Computed values

transition state of the gas-phase protolysis Co(Me-amd)2 + N2H4 → Co(Me-amd)(NH2NH) + HMe-amd, quartet path; HMe-amd: N,N'-dimethylacetamidine, Me-amd: N,N'-dimethylacetamidinate
functional: ωB97X-D3(BJ)
absolute frequency of the imaginary mode: 993 cm^-1
Hirshfeld partial charge summed over the first reactant's atoms: 0.05 e
net spin population on the first reactant fragment: 2.90

TS for gas-phase activation of CH₃OH by Co(CO)₃ via oxidative addition to form CoH(CH₃O)(CO)₃, along the doublet reaction coordinate
functional: ωB97X-D3(BJ)
absolute frequency of the imaginary mode: 1001 cm^-1
Hirshfeld partial charge summed over the first reactant's atoms: 0.17 e
net spin population on the first reactant fragment: 1.06